Computed values

[DD-PBE0 on HSE06 geometries] ordered Hf0.5Zr0.5O2 in No. 7, Si_Hf–Sr_Hf, polar orthorhombic phase, Hf and Zr in alternate (001) planes, charge -1, spin 1/2, about C1 symmetry, nucleus: Zr with 7 O at 2.06 to 2.34 Å, 2.15 Å from the atom with the most spin (remark: this charge is never the stable one; the isotropic part is numerically unsure by about 3 MHz; the isotropic part lacks core polarization): ⁹¹Zr isotropic hyperfine coupling constant = -0.01 MHz
[DD-PBE0 on HSE06 geometries] baddeleyite (zirconia), Si_Zr–Y_Zr, charge 0, spin 1/2, about C1 symmetry, nucleus: Zr with 7 O at 2.05 to 2.22 Å, 2.19 Å from the atom with the most spin (remark: a lower, rearranged state exists; the isotropic part is numerically unsure by about 3 MHz; the isotropic part lacks core polarization): ⁹¹Zr isotropic hyperfine coupling constant = 13.9 MHz